DFT results

Sc$_{2}$CoAg (P4/mmm), pressurized to 3 GPa by HSE06 -> density of states within about 0.2 eV of the Fermi level 0.530 states/eV per atom, spin polarisation near the Fermi level 9.07 %, largest spin moment on one atom 1.686 μB
Heusler YCu$_{2}$In by PBEsol -> density of states within about 0.2 eV of the Fermi level 0.343 states/eV per atom, mean Fermi velocity 6.763 10⁵ m/s, Drude plasma energy (mean over directions) 4.949 eV, resistivity times mean free path, ρλ (mean over directions) 14.23 10⁻¹⁶ Ω m²
Zn5Cu4 (I4/mmm), at 16 GPa by r2SCAN+D3(BJ) -> density of states within about 0.2 eV of the Fermi level 0.195 states/eV per atom
ScIr$_{3}$B$_{2}$ (P6/mmm) by BLYP -> density of states within about 0.2 eV of the Fermi level 0.326 states/eV per atom
MgAg4Sn (F-43m) by PBEsol -> density of states within about 0.2 eV of the Fermi level 0.166 states/eV per atom
PdIrGe (P6$_{3}$mc) by r2SCAN -> density of states within about 0.2 eV of the Fermi level 0.398 states/eV per atom, Drude plasma energy (mean over directions) 5.649 eV, Drude plasma energy (in the basal plane) 6.226 eV, Drude plasma energy (along c) 4.265 eV, resistivity times mean free path, ρλ (mean over directions) 12.20 10⁻¹⁶ Ω m², resistivity times mean free path, ρλ (in the basal plane) 10.07 10⁻¹⁶ Ω m²
L11 PtCu, +4.5% equibiaxial strain in (11$\bar{2}$0) by optB88-vdW -> density of states within about 0.2 eV of the Fermi level 0.492 states/eV per atom, mean Fermi velocity 6.900 10⁵ m/s, energy relative to the unstrained cell 54.32 meV/atom, mean in-plane stress, positive in tension 12.71 GPa
BaMg$_{3}$La$_{2}$ (P4/mmm) by r2SCAN+SOC -> density of states within about 0.2 eV of the Fermi level 0.924 states/eV per atom
ScIr$_{2}$In (P4/mmm) by TPSS -> density of states within about 0.2 eV of the Fermi level 0.196 states/eV per atom, mean Fermi velocity 5.512 10⁵ m/s
YTiAg$_{4}$ (Cmmm) by SCAN -> density of states within about 0.2 eV of the Fermi level 0.376 states/eV per atom, spin polarisation near the Fermi level 3.01 %, largest spin moment on one atom 0.946 μB
ZrVW$_{2}$ (P4/mmm) by PBEsol -> density of states within about 0.2 eV of the Fermi level 1.176 states/eV per atom, mean Fermi velocity 4.247 10⁵ m/s, shear modulus (Hill average) 36.04 GPa, Young's modulus (Hill average) 102.1 GPa, elastic constant C11 267.3 GPa, elastic constant C12 202.3 GPa
SrNi2Ge (P63/mmc) by LAK -> density of states within about 0.2 eV of the Fermi level 0.592 states/eV per atom
TiWGeSi3 (C2) by LDA -> density of states within about 0.2 eV of the Fermi level 0.358 states/eV per atom
Nb$_{2}$AlSb$_{3}$ (P$\bar{4}$m2) by r2SCAN -> density of states within about 0.2 eV of the Fermi level 0.212 states/eV per atom, Drude plasma energy (mean over directions) 1.806 eV, Drude plasma energy (in the basal plane) 1.895 eV, Drude plasma energy (along c) 1.613 eV, resistivity times mean free path, ρλ (mean over directions) 59.97 10⁻¹⁶ Ω m², resistivity times mean free path, ρλ (in the basal plane) 53.14 10⁻¹⁶ Ω m²
Ag2PtPd (P4/mmm) by HSE06 -> density of states within about 0.2 eV of the Fermi level 0.269 states/eV per atom, mean Fermi velocity 12.00 10⁵ m/s
LaAuGa2 (R-3m) by MS-PBEl -> density of states within about 0.2 eV of the Fermi level 0.460 states/eV per atom, mean Fermi velocity 5.772 10⁵ m/s
ZrAl3-type Pd$_{3}$In (I4/mmm), uniaxially strained by +2% along [001] by LDA+SOC -> density of states within about 0.2 eV of the Fermi level 0.465 states/eV per atom
CaScS$_{2}$ (P4/mmm), keeping the CaYS$_{2}$ lattice by LDA+SOC -> density of states within about 0.2 eV of the Fermi level 0.429 states/eV per atom, mean Fermi velocity 5.307 10⁵ m/s
TaZr2 (I4/mmm) by HSE06 -> density of states within about 0.2 eV of the Fermi level 1.012 states/eV per atom
ordered Nb$_{0.5}$Ta$_{0.5}$B (Pmc2$_{1}$) by HSE06 -> density of states within about 0.2 eV of the Fermi level 0.164 states/eV per atom
BaCoIn$_{3}$ (Pm$\bar{3}$m), keeping the BaRuIn$_{3}$ lattice by PBEsol+SOC -> density of states within about 0.2 eV of the Fermi level 0.698 states/eV per atom, largest spin moment on one atom 0.020 μB
Mo3Rh (Pm-3n), on the lattice of Nb3Rh by PBEsol -> density of states within about 0.2 eV of the Fermi level 1.489 states/eV per atom
Au$_{3}$ZnAl$_{2}$ (P4/mmm), keeping the Ni$_{3}$ZnAl$_{2}$ lattice by r2SCAN -> density of states within about 0.2 eV of the Fermi level 0.176 states/eV per atom, Drude plasma energy (mean over directions) 8.340 eV, Drude plasma energy (in the basal plane) 8.419 eV, Drude plasma energy (along c) 8.181 eV, resistivity times mean free path, ρλ (mean over directions) 9.588 10⁻¹⁶ Ω m², resistivity times mean free path, ρλ (in the basal plane) 9.493 10⁻¹⁶ Ω m²
ordered Ga$_{1.5}$Al$_{0.5}$NAs (Cm), keeping the Ga$_{3}$AlN$_{2}$P$_{2}$ lattice by SCAN+rVV10 -> density of states within about 0.2 eV of the Fermi level 0.035 states/eV per atom